First-principles data

With r2SCAN, we obtain for monoclinic MnFe5Al6 in C2/m, monoclinic a largest atomic magnetic moment of 3.23 μ_B, a magnetization of 0.00 T, an abs((N_↑ − N_↓)/(N_↑ + N_↓)) at EF of 0.00 % and a lowest energy among non-FM spin configurations, referenced to FM of -65 meV per magnetic atom. Calculations on orthorhombic MnNiGe in Pnma, orthorhombic with r2SCAN (remark: the magnetic order is undecided) yield a largest atomic magnetic moment of 3.54 μ_B, a magnetization of 0.98 T, an abs((N_↑ − N_↓)/(N_↑ + N_↓)) at EF of 3 % and a lowest energy among non-FM spin configurations, referenced to FM of 4 meV per magnetic atom. With r2SCAN, we obtain for C14 HfFe2 in P63/mmc, hexagonal a largest atomic magnetic moment of 2.56 μ_B, a magnetization of 0.98 T, an abs((N_↑ − N_↓)/(N_↑ + N_↓)) at EF of 15 % and a lowest energy among non-FM spin configurations, referenced to FM of 141 meV per magnetic atom. When HfFe2 (MgCu2 type, Fd-3m) is measured, the saturation moment per atom is 0.973 μB. Calculations on Nd4CS2 in Cmmm with r2SCAN+rVV10 (remark: 4f moments left out; the magnetic order is undecided) yield a largest atomic magnetic moment of 0.03 μ_B, a magnetization of 0.04 T and an abs((N_↑ − N_↓)/(N_↑ + N_↓)) at EF of 1 %. Calculations on orthorhombic La6CoSn2 in Amm2, orthorhombic with r2SCAN yield a largest atomic magnetic moment of 1.57 μ_B, a magnetization of 0.00 T, an abs((N_↑ − N_↓)/(N_↑ + N_↓)) at EF of 0.00 % and a lowest energy among non-FM spin configurations, referenced to FM of -7 meV per magnetic atom. With r2SCAN, we obtain for orthorhombic CoRu3 in Cmmm, orthorhombic (remark: the magnetic order is undecided) a largest atomic magnetic moment of 1.32 μ_B, a magnetization of 0.00 T and an abs((N_↑ − N_↓)/(N_↑ + N_↓)) at EF of 0.00 %. Calculations on monoclinic SrMn(SeO3)2 in P21/c, monoclinic with r2SCAN+U yield a largest atomic magnetic moment of 4.18 μ_B, a magnetization of 0.00 T and a lowest energy among non-FM spin configurations, referenced to FM of -5 meV per magnetic atom. Calculations on FeGa2Al6 in P-62m with r2SCAN yield a largest atomic magnetic moment of 0.93 μ_B, a magnetization of 0.00 T, an abs((N_↑ − N_↓)/(N_↑ + N_↓)) at EF of 0.00 % and a lowest energy among non-FM spin configurations, referenced to FM of -18 meV per magnetic atom. Calculations on rhombohedral Ca3Mg2Ni13 in R-3m, rhombohedral with r2SCAN+rVV10 yield a largest atomic magnetic moment of 0.55 μ_B, a magnetization of 0.22 T, an abs((N_↑ − N_↓)/(N_↑ + N_↓)) at EF of 39 % and a lowest energy among non-FM spin configurations, referenced to FM of 12 meV per magnetic atom. Calculations on MnNi5 in Cmmm with OFR2 yield a largest atomic magnetic moment of 3.23 μ_B, a magnetization of 1.16 T, an abs((N_↑ − N_↓)/(N_↑ + N_↓)) at EF of 36 % and a lowest energy among non-FM spin configurations, referenced to FM of 33 meV per magnetic atom. With r2SCAN+rVV10, we obtain for 3R-niobium diselenide (remark: the magnetic order is undecided) a largest atomic magnetic moment of 0.55 μ_B, a magnetization of 0.15 T, an abs((N_↑ − N_↓)/(N_↑ + N_↓)) at EF of 71 % and a lowest energy among non-FM spin configurations, referenced to FM of 3 meV per magnetic atom. Calculations on hexagonal Ce5Si3 in P63/mcm, hexagonal with r2SCAN yield a largest atomic magnetic moment of 1.26 μ_B, a magnetization of 0.42 T and an abs((N_↑ − N_↓)/(N_↑ + N_↓)) at EF of 80 %.